DFT results

Q: What does rSCAN give for LaAgPt2Al2 [Cccm] (remark: doubtful)?
A: The electronic density of states near the Fermi level (within about 0.4 eV) is 0.511 states/eV per atom.

Q: What does PBEsol give for Zr6AlGa2C3 [C2/m]?
A: The electronic density of states near the Fermi level (within about 0.4 eV) is 0.406 states/eV per atom, the polycrystalline shear modulus in the Voigt-Reuss-Hill approximation is 76.28 GPa, the E_VRH is 191.7 GPa, the highest Γ-point phonon frequency of the simulation cell is 591.6 cm⁻¹, the formation energy referenced to the R-3m phases of Zr2GaC and Zr2AlC is 3.792 meV/atom and the νH is 0.257.

Task: estimate the LDA result for HfPd2Al [P63/mmc].
Answer: electronic density of states near the Fermi level (within about 0.4 eV) 0.510 states/eV per atom

Q: What does r²SCAN+D3(BJ) give for ZrSnSe2Te2 [Pm]?
A: The electronic density of states near the Fermi level (within about 0.4 eV) is 0.274 states/eV per atom and the highest Γ-point phonon frequency of the simulation cell is 237.4 cm⁻¹.